First-principles data

[PET-OMAD-S+D3(BJ) (machine-learned potential)] Zn4SbP3Cl4 (No. 8): G_VRH = 18.58 GPa, VRH-averaged elastic modulus E = 46.11 GPa, Poisson's ratio ν_H in the Hill approximation = 0.241
[DFT-LDA] RbBaP (No. 216): theoretical E_g^dir = 1.085 eV
[MGGAC] In4AlP4Sb (Imm2), at 4 GPa (remark: doubtful): extinction coefficient κ (λ = 589 nm) = 0.075, refractive index at a wavelength of 193 nm = 1.589
[DFT (PBEsol)] ZnIn2SnAs4 (No. 121): c44 = 38.29 GPa, Poisson's ratio ν_H in the Hill approximation = 0.289, longitudinal wave velocity of the polycrystalline aggregate = 4.169 km/s, speed of sound (shear waves, polycrystal) = 2.272 km/s, Debye temperature from elastic constants = 252.6 K
[DFT (r2SCAN)] FeNb2O6 (No. 136): net magnetization = 0.44 Bohr magnetons per atom
[DFT (PBEsol)] CoRhCl6 (R-3), at 12 GPa (remark: doubtful: the gap is so narrow that the bands may be crossed or inverted): theoretical E_g^dir = 0.112 eV
[DFT (r2SCAN)] Al2Se3 (No. 33): mass density = 4.382 g/cc, mean nearest-neighbor separation = 2.411 Å, unit-cell parameter a = 6.564 Å, b-axis length = 11.02 Å, c-axis lattice parameter = 12.19 Å, mean radius of the first coordination shell around the selenium site = 2.579 Å; vs measured: Al2Se3 (α): density = 3.91 g/cm³
[DFT (PBEsol)] AlB2As3 (No. 186), same cell size and shape as AlB2P3: density of electronic states g(E) within roughly 0.4 eV on either side of the Fermi level = 0.184 states/eV per atom